Computed values

| Crystal | Symmetry | Case | Theory | Remark | Result |
|---|---|---|---|---|---|
| monoclinic Cu2GeS3 | Cc | interstitial H | DFT-HSE06 | - | (-/+) CTL above the VBM 0.79 eV; (-/+) CTL below the CBM 0.41 eV |
| Sr₃Si₂As₄ | C2/c, #15 | Te-on-As substitution, Wyckoff position 8f (0.24, 0.43, 0.25) | DFT-HSE06 | - | (0/+) CTL above the VBM 1.47 eV; (0/+) CTL below the CBM 0.03 eV |
| hafnon (HfSiO₄) | - | P-B pair (P_Si–B_Si) | PBE0 | - | (+/2+) CTL above the VBM 0.75 eV; (0/+) CTL above the VBM 1.32 eV; (2-/0) CTL above the VBM 6.37 eV |
| double perovskite Ba₂ZnMoO₆ | - | Zn-on-Ba antisite | r2SCAN with HSE06 band edges | - | (+/2+) CTL above the VBM 0.64 eV; (+/2+) CTL below the CBM 2.98 eV; (0/+) CTL above the VBM 0.95 eV; (0/+) CTL below the CBM 2.67 eV |
| Na₂PdO₂ | Immm, #71 | F-on-O substitution | r2SCAN with HSE06 band edges | - | (0/+) CTL above the VBM 1.44 eV; (0/+) CTL below the CBM 1.67 eV; (-/0) CTL above the VBM 2.13 eV; (-/0) CTL below the CBM 0.98 eV |
| NaSmSe2 | R-3m | interstitial Na | DD-RSH-CAM | 4f levels left out | (0/+) CTL above the VBM 2.97 eV; (0/+) CTL below the CBM 0.04 eV |
| Ba₃Si₂B₆O₁₆ | P1̄, #2 | O monovacancy, site multiplicity 2, Wyckoff letter i, coordinates 0.37, 0.95, 0.2 | DD-RSH-CAM | further charges may be stable | (0/2+) CTL above the VBM 5.21 eV; (0/2+) CTL below the CBM 4.41 eV |
| orthorhombic Ru₂Si₃ | - | Al-on-Si substitution, 8d site (0.18, 0.06, 0.59) | r2SCAN with HSE06 band edges | - | (-/0) CTL above the VBM 0.00 eV; (-/0) CTL below the CBM 1.09 eV |
| 4H-SiC | - | Ba-on-Si substitution, position 2a, x/a = 0, y/b = 0, z/c = 0 | DFT-HSE06 | - | (+/2+) CTL above the VBM 0.53 eV; (+/2+) CTL below the CBM 2.61 eV; (0/+) CTL above the VBM 1.12 eV; (0/+) CTL below the CBM 2.02 eV; (-/0) CTL above the VBM 1.43 eV; (-/0) CTL below the CBM 1.71 eV |
| Y₄Ga₂O₉ | P2₁/c, #14 | N-on-O substitution, 4e Wyckoff site, (x, y, z) = (0.32, 0.73, 0.39) | DFT-HSE06 | - | (2+/3+) CTL above the VBM 1.05 eV; (2+/3+) CTL below the CBM 4.28 eV; (-/0) CTL above the VBM 2.19 eV; (-/0) CTL below the CBM 3.15 eV |
| LiB₁₃C₂ | Imma, #74 | P-on-C substitution | r2SCAN with HSE06 band edges | - | (0/+) CTL above the VBM 1.46 eV; (0/+) CTL below the CBM 1.93 eV; (-/0) CTL above the VBM 1.69 eV; (-/0) CTL below the CBM 1.70 eV |
| monoclinic Ga₂O₃ | - | Zr-Ca pair (Zr_Ga–Ca_Ga) | DFT-HSE06 | - | (0/+) CTL above the VBM 0.49 eV; (0/+) CTL below the CBM 3.70 eV |
| AlN | - | Li-Li pair (Li_Al–Li_Al) | PBE0 | Li_Al–Li_Al can rearrange into a lower defect | (2-/-) CTL above the VBM 2.09 eV; (3-/2-) CTL above the VBM 2.57 eV |
| wurtzite ZnO | P63mc | Mg on Zn's site next to S on O's site | DFT-HSE06 | - | (0/2+) CTL above the VBM 0.06 eV; (0/2+) CTL below the CBM 2.47 eV |
| BaSi₆ON₈ | Imm2, #44 | N-on-O antisite | r2SCAN with HSE06 band edges | - | (-/0) CTL above the VBM 1.60 eV; (-/0) CTL below the CBM 4.02 eV |
| beta-Si₃N₄ | - | Si-Si pair (Si_N–Si_N) | DFT-r2SCAN | - | (0/2+) CTL above the VBM 0.52 eV; (2-/0) CTL above the VBM 4.31 eV |